Within PBE (216 sites) and PyCCE, NV⁻ in diamond with back Si, 1.1% ¹³C and 4.7% ²⁹Si is found to have a contact hyperfine parameter a for ¹³C on site C1 of 130 MHz, a nuclear-spin quantum memories per color center of 0.416 and an inhomogeneous dephasing time T_2* of 1.48 µs.